DFT results

[DFT (PBE)] Hg5Se2Te3 (space group C2), -1.5% biaxial strain in the (001) plane: volume = 33.9 Å³ per atom